Calculated properties

At the r2SCAN shifted to the HSE06 gap level, NaCa2InF8 (Pmmm) shows a threshold energy for direct absorption of 1 per micrometer of 7.14 eV, a calculated offset of the absorption onset above the band gap of 0.97 eV, a threshold energy for direct absorption of 10 per micrometer of 7.95 eV, an α at 589 nm (direct transitions only) of 0.00 per μm and a η_max of an ideal 0.5 μm thick solar cell (direct transitions only) of 0.0 %.

At the r2SCAN level, half-Heusler MgPtSn shows a total DOS at the Fermi energy calculated with SOC of 0.42 per eV per atom.

According to r2SCAN, HfCu2Ga2 (I4/mmm) has a mean net atomic charge of Hf from Bader analysis of 1.60 e, a mean net atomic charge of Cu from Bader analysis of -0.30 e and a mean net atomic charge of Ga from Bader analysis of -0.50 e.

According to r2SCAN, TmPtIn (P-62m) has a G of 37.8 GPa, a Young's modulus of elasticity of 102 GPa, a transverse contraction ratio of 0.35, a ρ of 12.7 g/cm3, a bulk modulus of 115 GPa and a universal anisotropic index of 0.63.

At the r2SCAN level, LaSc2Zr (P4/mmm) shows a ρλ along the worst axis of 46.9 ×10⁻¹⁶ Ω m².

At the r2SCAN level, Sc6Fe2Ru (Immm) shows a calculated band gap of 0.0 eV.

According to r2SCAN, Y4ScSe5 (I4/mmm) has a 450 nm reflectance of 17 %, a 550 nm reflectance of 49 %, a 633 nm reflectance of 72 % and a 650 nm reflectance of 74 %.

According to r2SCAN, Zr5NbMn6 (Immm) has a ρλ along the worst axis of 21.3 ×10⁻¹⁶ Ω m² and a transport spin polarization P_t of 26 %.

At the r2SCAN+rVV10 shifted to the HSE06 gap level, C32H36Al2Cl2CrN2S2 (P-1) shows a long-wavelength refractive index of 1.75, an ε_inf of 3.07, a refractive index at a wavelength of 589 nm of 1.79, a Δn (long-wavelength limit) of 0.215, a birefringence at 589 nm of 0.240 and an Abbe coefficient of 28.

At the r2SCAN level, Nd2Ni2Cd (P4/mbm) shows a ρλ along the worst axis of 20.2 ×10⁻¹⁶ Ω m².

At the r2SCAN level, La2Pd6SnB (R-3m) shows a magnitude of C_Q(B) of 0.079 MHz and a highest nuclear quadrupole resonance frequency of boron of 0.040 MHz.

At the r2SCAN level, SrGa4Sn4 (P4_2/nmc) shows an average Bader volume per Sr atom of 21.3 Å^3, an average Bader volume per Ga atom of 21.5 Å^3 and an average Bader volume per Sn atom of 29.1 Å^3.